{"formula": "clean Rh(111) surface", "case": "surface Rh atom (bonded to 9 Rh, and to Cl of the adsorbate; level with the adsorbate-free surface's top heavy atom; one of 4 alike) beside intact adsorbed WOCl4, adsorbed at an areal density of 1.01/nm²", "xc": "r²SCAN on r²SCAN+rVV10 geometries", "remark": "partly dissociated, with a bond stretched by over 18%; at best metastable, as a reacted form is lower", "Q_Bader of Rh (ground state) [e]": 0.07, "Bader charge on core-ionised Rh, counting the hole's positive charge [e]": -0.06, "peak-to-peak variation of the initial-state rhodium 3d5/2 shift among like atoms [eV]": 0.06}